- Sr₃IrO₆(101̄) (P2₁/c), O termination above O: r2SCAN meta-GGA outward displacement of the outermost O atoms relative to the slab centre -0.16 Å
- CuBi(001) (Pmma), Bi termination above Bi and Cu: r2SCAN+rVV10 outward displacement of the outermost Bi atoms relative to the slab centre -0.02 Å
- La₃FeAlS₇(112̄0) (P6₃), La termination above La: r2SCAN meta-GGA outward displacement of the outermost La atoms relative to the slab centre -0.39 Å
- MnFe₂AuN(101) (P4/mmm), a half-occupied layer of MnFe termination above FeAuN: r2SCAN meta-GGA outward displacement of the outermost Mn atoms relative to the slab centre -0.20 Å, outward displacement of the outermost Fe atoms relative to the slab centre -0.27 Å
- V₃AsTe₃(112̄0) (P6₃/m), a half-occupied layer of As termination above V: r2SCAN meta-GGA outward displacement of the outermost As atoms relative to the slab centre -0.22 Å
- ZrS₃(101) (P2₁/m), S termination above S and ZrS: r2SCAN+rVV10 outward displacement of the outermost S atoms relative to the slab centre 0.04 Å
- KCuO₂(100) (Cmcm), KCuO₂ termination above KCuO₂: r2SCAN meta-GGA outward displacement of the outermost K atoms relative to the slab centre -0.02 Å, outward displacement of the outermost Cu atoms relative to the slab centre -0.15 Å, outward displacement of the outermost O atoms relative to the slab centre -0.18 Å
- ZrVP (Pnma), (001) surface, ending in Zr over P: r2SCAN meta-GGA outward displacement of the outermost Zr atoms relative to the slab centre -0.09 Å
- SrMgPt(101) (Pnma), SrPt termination above Sr: r2SCAN meta-GGA outward displacement of the outermost Pt atoms relative to the slab centre -0.32 Å, outward displacement of the outermost Sr atoms relative to the slab centre 0.13 Å
- wurtzite InSb (P63mc), (10-10) surface, ending in InSb over InSb: r2SCAN+rVV10 outward displacement of the outermost In atoms relative to the slab centre -0.64 Å, outward displacement of the outermost Sb atoms relative to the slab centre 0.32 Å
- chalcopyrite ZnGeP2 (I-42d), (101) surface, ending in half a plane of P over Zn, P and Ge: r2SCAN meta-GGA outward displacement of the outermost P atoms relative to the slab centre -0.28 Å
- alpha-NaFeO2-type SrHfN₂(101̄1), a half-occupied layer of Sr termination above N: r2SCAN meta-GGA (remark: The ionisation energy lies outside the usual range, so it may be wrong) outward displacement of the outermost Sr atoms relative to the slab centre 0.43 Å